Calculated properties

r2SCAN+rVV10 shifted to the HSE06 gap gives Sc2Te3 (space group C2/m) a refractive index at long wavelengths of 3.27, an electronic permittivity of 10.7, a refractive index at 589 nm of 4.41, a birefringence at long wavelengths of 0.075, a birefringence at 589 nm of 0.397 and an onset of direct absorption at 1 per μm of 1.59 eV. r2SCAN+U shifted to the HSE06 gap gives monoclinic Cs₃VF₆ (space group P2₁/c, no. 14) a refractive index at long wavelengths of 1.51, an electronic permittivity of 2.27, a refractive index at 589 nm of 1.51, a birefringence at long wavelengths of 0.001, a birefringence at 589 nm of 0.001 and a Abbe number of 79. r2SCAN+SOC predicts that CsLiMnCl6 (space group P312) has a magnetic anisotropy constant of -0.023 MJ/m³, a magnetic anisotropy energy of -0.037 meV per magnetic atom and a spin magnetisation of 0.13 T. r2SCAN predicts that orthorhombic TaPdB (space group Cmcm, no. 63) has a plasma frequency of 4.64 eV, a rms Fermi velocity of 5.50 ×10⁵ m/s, a resistivity times mean free path of 13.8 ×10⁻¹⁶ Ω m², a lowest plasma frequency of 2.78 eV, a highest plasma frequency of 5.40 eV and a resistivity times mean free path along best axis of 10.5 ×10⁻¹⁶ Ω m². r2SCAN predicts that hexagonal Pd₆Ge₂As (space group P-62m, no. 189) has a quadrupole coupling size (As) of 9.37 MHz and a highest NQR line (As) of 4.69 MHz. r2SCAN gives tetragonal BaAuZn₂Ga (space group I4mm, no. 107) a plasma frequency of 4.10 eV, a rms Fermi velocity of 5.02 ×10⁵ m/s, a resistivity times mean free path of 19.5 ×10⁻¹⁶ Ω m², a lowest plasma frequency of 4.01 eV, a highest plasma frequency of 4.29 eV and a resistivity times mean free path along best axis of 17.9 ×10⁻¹⁶ Ω m². r2SCAN gives cubic HfIrCu₄ (space group F-43m, no. 216) a unscreened plasma energy of free electrons of 3.46 eV, a lowest plasmon of 16.09 eV, a sunlight absorbed by an opaque piece of 43 %, a daylight through a 10 nm film of 23 % and a mean interband ε2 from 800 to 2500 nm of 40. r2SCAN+rVV10 predicts that monoclinic Cs₃Sb₂ (space group C2/c, no. 15) has a sizes of spin moments (with spin-orbit coupling, Sb) of 0.13 μB and a net spin moment (with spin-orbit coupling) of 0.90 μB per formula unit. r2SCAN gives hexagonal Sc₃RhAl₃Sn₂ (space group P-62m, no. 189) an elastic constant (C11) of 162 GPa, an elastic constant (C12) of 52.9 GPa, an elastic constant (C13) of 59.6 GPa, an elastic constant (C33) of 182 GPa and an elastic constant (C44) of 80.2 GPa. r2SCAN+rVV10 gives tetragonal TlAg₂InSe₄ (space group I-4, no. 82) a mean Bader charge (Tl) of 0.75 e, a mean Bader charge (Ag) of 0.32 e, a mean Bader charge (In) of 1.13 e and a mean Bader charge (Se) of -0.63 e. r2SCAN predicts that triclinic Co₂Pd₂Pt₅ (space group P-1, no. 2) has an elastic constant (C24) of -0.9 GPa, an elastic constant (C25) of 28.2 GPa, an elastic constant (C26) of 1.6 GPa, an elastic constant (C34) of 0.1 GPa, an elastic constant (C35) of -12.4 GPa and an elastic constant (C36) of -1.5 GPa. r2SCAN+rVV10 predicts that the 121Sb Mössbauer resonance in monoclinic Ca₂InSbP (space group P2₁/m, no. 11) has an isomer shift against InSb (Sb) of -0.82 mm/s, a quadrupole coupling (Sb) of 13.08 mm/s, a field gradient Vzz (Sb) of -29.8 ×10²¹ V/m² and a field gradient's asymmetry (Sb) of 0.54.